DFT results

1. θ-Al2O3 in C2/m, F on O's site next to Hf on Al's site: HSE06 (remark: shallow levels aren't counted) most positive stable charge state 2 e, lowest stable net charge -2 e
2. D022 TiAl3(101) slab, top layer half a layer of Al, then Al and Ti: r2SCAN work function φ 4.38 eV
3. trigonal Se(01-11) slab, top layer half a layer of Se, then Se and Se, from the bulk band edges: r2SCAN+rVV10 valence band maximum below the vacuum level 5.19 eV [measured: Se (P3121): ionisation energy 6 eV (photoemission threshold)]
4. Fe5Ga2Si in I4/mmm, (001) surface, ending in Ga over 2 Fe: r2SCAN Fe magnetic moment (topmost sites, within atomic spheres) 2.50 Bohr magnetons